DFT results

1. Pb1 Ta3 (#63): DFT-PBEsol (remark: without LO-TO splitting) top zone-centre optical mode 186 1/cm